LC-ωPBE-D3(BJ)/SMD//B3LYP-D4 gives the reaction Si(OH)2(OSiH3)(CH2CH2CH3) + H2O → Si(OH)3(CH2CH2CH3) + SiH3(OH) in aqueous solution (1 mol dm⁻³ in pure water, undissociated forms, no explicit solvent) (remark: checked against only a few measurements) a free-energy change ΔG from reactants to products at 25 °C of 9.1 kJ mol⁻¹. DLPNO-CCSD(T)/CBS//B3LYP-D4 plus ωB97M-V/SMD solvation gives the reaction HF + Ge(OH)(GeH3)2(SiH3) → GeF(OH)(GeH3)2 + SiH4 in aqueous solution (1 mol dm⁻³ in pure water, undissociated forms, no explicit solvent) (remark: checked against only a few measurements; the continuum hydrates HF too weakly) a free-energy change ΔG from reactants to products at 25 °C of -50.3 kJ mol⁻¹. LC-ωPBE-D3(BJ)/SMD//B3LYP-D4 predicts that the reaction H2O2 + SiH(SiH3)3 → H2O + Si(OH)(SiH3)3 in aqueous solution (1 mol dm⁻³ in pure water, undissociated forms, no explicit solvent) (remark: checked against only a few measurements) has a free-energy change ΔG from reactants to products at 25 °C of -392.3 kJ mol⁻¹. DLPNO-CCSD(T)/CBS//B3LYP-D4 plus ωB97M-V/SMD solvation gives the reaction HF + Si(OH)3(OSiF3) → SiF4 + Si(OH)4 in aqueous solution (1 mol dm⁻³ in pure water, undissociated forms, no explicit solvent) (remark: checked against only a few measurements; the continuum hydrates HF too weakly) a free-energy change ΔG from reactants to products at 25 °C of -12.9 kJ mol⁻¹. DLPNO-CCSD(T)/CBS//B3LYP-D4 plus ωB97M-V/SMD solvation predicts that Ti(OH)3(OTi(OH)3) + H2O → 2 Ti(OH)4 in water (1 mol dm⁻³ in pure water, undissociated forms, no explicit solvent) (remark: checked against only a few measurements) has a free-energy change ΔG from reactants to products at 25 °C of 25.3 kJ mol⁻¹. DLPNO-CCSD(T)/CBS//B3LYP-D4 plus ωB97M-V/SMD solvation gives the aqueous reaction Si(OH)2(NH2)(NHSiH3) + H3PO4 → SiH3(NH2) + Si(OH)2(NH2)(OP(O)(OH)2) (undissociated molecules at 1 mol/L in pure water, no explicit solvent) (remark: checked against only a few measurements) a free-energy change ΔG from reactants to products at 25 °C of -43.3 kJ mol⁻¹. r²SCAN-D4/SMD//B3LYP-D4 predicts that the reaction HF + SiHF(GeH3)2 → SiHF2(GeH3) + GeH4 in aqueous solution (1 mol dm⁻³ in pure water, undissociated forms, no explicit solvent) (remark: checked against only a few measurements; the continuum hydrates HF too weakly) has a free-energy change ΔG from reactants to products at 25 °C of -122.2 kJ mol⁻¹. ωB97M-V/C-PCM//B3LYP-D4 predicts that the aqueous reaction HOOCCOOH + Zn(OH)(OIn(OH)2(H2O))(H2O)2 → In(OH)2(OC(O)(C(O)(OH)))(H2O) + Zn(OH)2(H2O)2 (1 mol dm⁻³ in pure water, undissociated forms, no explicit solvent) (remark: checked against only a few measurements) has a free-energy change ΔG from reactants to products at 25 °C of 39.6 kJ mol⁻¹.